DFT results

compound & space group & functional & remark & enthalpy of mixing ΔH_mix from the R-3m end members Ba3Nb2O8 and Sr3Nb2O8 [meV/atom] \\
\hline
BaSr2Nb2O8 & R3m, No. 160 & r²SCAN & doubtful: the cell and its end members may not have kept one structure & 17.54 \\